DFT results

When GaB3N4 in Cm is calculated with PBEsol, the hole mass (harmonic mean over directions) is 0.854 m_e, the shear modulus (Hill average) is 213.8 GPa, the Young's modulus (Hill average) is 519.3 GPa, the highest zone-centre vibration of the computed cell is 1056 cm⁻¹, the energy of mixing from GaN and BN in the P63mc structure is 316.2 meV/atom and the Poisson's ratio (Hill average) is 0.214.